Calculated properties

r2SCAN gives the (110) surface of CuAgYLa [P4mm] (10.0 Å thin film) a surface energy of 0.93 J/m². MS1 predicts that the (110) surface of super-Cmcm InSb (4.3 Å thin film) (remark: doubtful: it includes the strain energy of another functional's geometry) has a surface energy of 0.45 J/m². SevenNet-0 (machine-learned potential) gives the (110) surface of Rh3V2Mg [P4/mmm] (8.0 Å thin film) a surface energy of 1.87 J/m². r²SCAN+D3(BJ) gives the (110) surface of PdMoHf4 [P4/mmm] (11.7 Å thin film) a surface energy of 2.24 J/m². HSE06 predicts that the (11-20) surface of Al4CuAg [P3m1] (4.2 Å thin film) (remark: doubtful: it includes the strain energy of another functional's geometry) has a surface energy of 1.02 J/m². PET-OMat-S (machine-learned potential) gives the (100) surface of HfNiAs2 [P4/nmm] (7.6 Å thin film) a surface energy of 1.11 J/m². HSE06 gives the (110) surface of Mg3HfNi4 [P4/mmm] (10.9 Å film) (remark: doubtful: it includes the strain energy of another functional's geometry) a surface energy of 1.36 J/m². HSE06 gives the (010) surface of Ga2PdY2 [C2/m] (6.4 Å thin film) (remark: doubtful: it includes the strain energy of another functional's geometry) a surface energy of 1.46 J/m². PBEsol predicts that the (101) surface of Rh4Fe [I4/mmm] (7.9 Å thin film) (remark: not the ground state) has a surface energy of 2.75 J/m². HSE06 gives the (100) surface of In3Sr2 [Fdd2] (8.5 Å thin film) (remark: doubtful: it includes the strain energy of another functional's geometry) a surface energy of 0.62 J/m². PET-OMat-S (machine-learned potential) predicts that the (100) surface of Mn2B [I4/mcm] (5.0 Å thin film) has a surface energy of 3.60 J/m². MS1 predicts that the (100) surface of Al3Ag8 [C2/m] (8.8 Å thin film) has a surface energy of 1.19 J/m².